SrFeGa4 (Pmma), Al substituting for Ga (4-fold site), 1 in 16 by HSE06 (remark: doubtful: it includes the strain energy of another functional's geometry) -> substitution energy E_sub -0.13 eV
SnGa4S7 (Pc), Cl substitutional on S (Cl_S) (site 4 of 7), on 1 of 14 sublattice sites by HSE06 (remark: doubtful: it includes the strain energy of another functional's geometry) -> substitution energy E_sub 1.61 eV
TiB (Pnma), Ga substituting for B, 6.25% Ga by PBEsol -> electronic density of states near the Fermi level (within about 0.4 eV) 0.540 states/eV per atom
Ga5N2PAs2 (R3m), (11-20) surface, 7.3 Å film by HSEsol -> electron affinity χ 3.96 eV
Hf4Ir3Cu (I4/mmm), Ag substituting for Ir (8-fold site), 1 in 12 by r2SCAN -> substitution energy E_sub 2.50 eV
TiAu2 (I4/mmm), Mg substituting for Au, 5.56% Mg by PBEsol+DMFT -> largest screened d-shell local moment in the paramagnetic phase 0.471 Bohr magnetons, instantaneous d-shell moment (maximum over sites) 1.711 Bohr magnetons
Cs2GeAs2 (Ibam), S substitutional on As (S_As), on 1 of 12 sublattice sites by r2SCAN+rVV10 -> total spin magnetic moment of the cell 1 Bohr magnetons, highest spin moment of any atom 0.193 Bohr magnetons
HfTiSe3Te (P3m1), Sb substitutional on Te (Sb_Te), on 1 of 4 sublattice sites by r2SCAN+SOC -> electronic density of states near the Fermi level (within about 0.4 eV) 0.367 states/eV per atom
HfCoSi (Pnma), Au substitutional on Co (Au_Co), on 1 of 8 sublattice sites by r2SCAN+rVV10 -> electronic density of states near the Fermi level (within about 0.4 eV) 0.621 states/eV per atom
YTaN2 (Pnma), (010) surface, 4.8 Å film by HSE12s+SOC (remark: doubtful: it includes the strain energy of another functional's geometry) -> surface energy γ 2.13 J/m^2
BaCaCdAs2 (Cmc21), (1 0 0) facet, 4.4 Å thick layer by r2SCAN+rVV10 -> valence band maximum below the vacuum level 2.66 eV
InGa4P3As2 (Imm2) by r2SCAN -> electron effective mass 0.09 m₀
KAg2PSe4 (I-42m) by PBEsol (remark: doubtful: the gap is so narrow that the bands may be inverted) -> direction-averaged hole mass mh (harmonic mean) 0.455 m₀
NbWV2S8 (Pmm2), neutral S monovacancy (v_S) (next to 1 V and 2 W), 24 atoms/cell by vdW-DF-cx -> electronic density of states near the Fermi level (within about 0.4 eV) 0.535 states/eV per atom, spin polarization near EF -5.35 %, total spin magnetic moment of the cell 3.792 Bohr magnetons, highest spin moment of any atom 1.028 Bohr magnetons
Cs2TeO2F4 (C2/m), neutral F monovacancy (V_F), 36 atoms/cell by PBEsol -> total spin magnetic moment of the cell 1 Bohr magnetons, highest spin moment of any atom 0.293 Bohr magnetons
Ag3Al (P-6m2), (11-20) facet, 8.7 Å thick layer by HISS -> electronic density of states near the Fermi level (within about 0.2 eV) 0.276 states/eV per atom
PdPtGe (P63mc), (10-10) facet, 14.2 Å thick layer by mBEEF -> electronic density of states near the Fermi level (within about 0.2 eV) 0.380 states/eV per atom
Hf3TiGa2Si4 (Cm) by BEEF-vdW -> calculated Eg 0.00 eV
ScHfN (P3m1), neutral Hf-on-Sc antisite defect (Hf_Sc), 27 atoms/cell by r2SCAN+SOC -> electronic density of states near the Fermi level (within about 0.4 eV) 0.661 states/eV per atom
CrB-type yttrium monosilicide by HSE06 -> electronic density of states near the Fermi level (within about 0.2 eV) 0.408 states/eV per atom, average vF 5.474 10⁵ m/s
Ga4NAs3 (Pm), P substitutional on N (P_N), on 1 of 4 sublattice sites by PBEsol -> calculated gap between the highest occupied and lowest unoccupied levels 0.000 eV
cadmium iodide (CdI2) (R-3m), isolated sheet, 2 monolayers by HISS -> electron effective mass 0.43 m₀
YSc2N3 (Pmmn), Hf substituting for Sc (site 1 of 2), 1 in 8 by HSE06 -> calculated largest energy gap near the Fermi level 0.810 eV, calculated gap between the highest occupied and lowest unoccupied levels 0.000 eV
Ag3SiTe4 (Pmn21), neutral Si monovacancy (V_Si), 32 atoms/cell by HSE06 -> electronic density of states near the Fermi level (within about 0.4 eV) 0.387 states/eV per atom